Calculated properties

Task: estimate the TASK result for C7H12Cl6N6O6 (C2) (under 2 GPa pressure).
Answer: theoretical band gap 4.79 eV

Task: estimate the PBEsol result for Pt3Al (Pm-3m) (+1% biaxial strain in the (111) plane).
Answer: V/N 14.7 Å^3/atom